Calculated properties

r²SCAN predicts that Sr₂ScO₃ (Immm) has an atomic volume of 14.7 Å^3/atom.
HSE predicts that Sr₂CeO₄ (Pbam) has a calculated minimum direct band gap of 4.28 eV and a calculated Eg (with SOC) of 4.05 eV.
r2SCAN+rVV10 gives HfGeTe₃ (Pnma) a modulus of elasticity in shear of 14 GPa and a Young's modulus of 35 GPa.
r²SCAN predicts that the (111) facet of ZrCuSiAs (P4/nmm) has a surface energy of 1.51 J/m2.
HSE predicts that SrCa4O5 (R-3m) has a calculated minimum direct band gap of 5.41 eV.
an optimally tuned hybrid (PBE-based, with a spin-orbit correction) predicts that CsGaS₂-mC16 has a calculated Eg^dir − Eg (optimally tuned hybrid) of 0.02 eV.
the RPA on parting layers (on PBEsol's orbitals, with r2SCAN+rVV10's spacing and relaxation) predicts that SnSiO₃ (R-3) has a RPA interlayer binding energy of 9.2 meV/Å^2.
r2SCAN+rVV10 predicts that Cu₂CdSiS₄ (Pmn2₁) has a magnetic moment of 0.00 Bohr magnetons per atom.